Simulation summary

1T-HfS2 (space group P-3m1, No. 164), Co_Hf center by HSE06 => distance from the Co atom to its nearest neighbour, S (charge 0) 2.36 Å, displacement of the Co atom from the lattice site (charge 0) 0.00 Å, distance from the Co atom to its nearest neighbour, S (charge -1) 2.36 Å, displacement of the Co atom from the lattice site (charge -1) 0.00 Å, distance from the Co atom to its nearest neighbour, S (charge -2) 2.53 Å, displacement of the Co atom from the lattice site (charge -2) 0.00 Å